DFT results

cubic silicon (Si) (Fd3̄m, cubic), Ta_i at the core of the vacancy-type Frank partial dislocation, Burgers vector 1/3⟨111⟩, line along ⟨110⟩, fault plane (111), core structure: 5/7 ring, with every atom fourfold, one defect per 15.4 Å of line
functional: HSE06 on r²SCAN geometries
remark: the same calculation in r2SCAN missed its lab check
E_b to the dislocation (E_b > 0 attractive), E_F − E_VBM = 0.17 eV: 1.49 eV
E_b to the dislocation (E_b > 0 attractive), E_F − E_VBM = 0.92 eV: 2.03 eV

GaP (F-43m), interstitial Li at the P core of the 30° Shockley partial, Burgers vector 1/6⟨112⟩, line along ⟨110⟩, glide plane (111), core structure: glide set, with its core atoms paired along the line, one defect per 15.4 Å of line
functional: DFT (r2SCAN)
remark: this method missed its lab check in Si; includes the potential of a charged line, which depends on the cell
E_b to the dislocation (E_b > 0 attractive), E_F − E_VBM = 0.29 eV: -0.04 eV
E_b to the dislocation (E_b > 0 attractive), E_F − E_VBM = 1 eV: 1.13 eV

cubic indium phosphide (InP) (F4̄3m, cubic), Mg_In at the P core of the 30° Shockley partial dislocation, Burgers vector 1/6⟨112⟩, line along ⟨110⟩, glide plane (111), core structure: glide set, with its core atoms paired along the line, one defect per 16.7 Å of line
functional: DFT (r2SCAN)
remark: this method missed its lab check in Si; includes the potential of a charged line, which depends on the cell
E_b to the dislocation (q = -1, E_b > 0 attractive): 0.38 eV

cubic gallium antimonide (GaSb) (F4̄3m, cubic), Si_Ga substitutional defect at a 30° Shockley partial with Ga core, Burgers vector 1/6⟨112⟩, line along ⟨110⟩, glide plane (111), core structure: glide set, with its core atoms paired along the line, one defect per 17.3 Å of line
functional: DFT (r2SCAN)
remark: this method missed its lab check in Si; includes the potential of a charged line, which depends on the cell
E_b to the dislocation (q = +1, E_b > 0 attractive): 0.52 eV

cubic carbon (C) (Fd3̄m, cubic), germanium on the carbon site at the undissociated 60° dislocation, Burgers vector 1/2⟨110⟩, line along ⟨110⟩, glide plane (111), core structure: glide set, with a 5/7 ring and its core atoms paired along the line, one defect per 10.1 Å of line
functional: HSE06 on r²SCAN geometries
remark: the same calculation in r2SCAN missed its lab check in Si
E_b to the dislocation (q = 0, E_b > 0 attractive): 4.97 eV

cubic cadmium telluride (CdTe) (F4̄3m, cubic), V_Te defect at the 30° Shockley partial with Te core, Burgers vector 1/6⟨112⟩, line along ⟨110⟩, glide plane (111), lowest core structure found, one defect per 18.5 Å of line
functional: HSE06 on r²SCAN geometries
remark: the same calculation in r2SCAN missed its lab check in Si; includes the potential of a charged line, which depends on the cell
E_b to the dislocation (q = +2, E_b > 0 attractive): 1.71 eV

hexagonal silicon carbide (SiC) (P6₃mc, hexagonal), Cu_Si at the Si core of the basal-plane 90° Shockley partial dislocation, 4H polytype, Burgers vector 1/3⟨1-100⟩, line along ⟨11-20⟩, glide plane (0001), core structure: glide set, with the single-period reconstruction, one defect per 12.3 Å of line
functional: dielectric-dependent r²SCAN hybrid on r²SCAN geometries
remark: the same calculation in r2SCAN missed its lab check in Si
E_b to the dislocation (q = -1, E_b > 0 attractive): 2.86 eV

AlSb (F-43m), interstitial H at the Sb core of the 30° Shockley partial, Burgers vector 1/6⟨112⟩, line along ⟨110⟩, glide plane (111), core structure: glide set, with its core atoms paired along the line, one defect per 17.5 Å of line
functional: HSE06 on r²SCAN geometries
remark: the same calculation in r2SCAN missed its lab check in Si; the core shifts or is rebuilt, so it depends on the defects' spacing; includes the potential of a charged line, which depends on the cell
E_b to the dislocation (q = -1, E_b > 0 attractive): 0.89 eV
E_b to the dislocation (q = +1, E_b > 0 attractive): 0.05 eV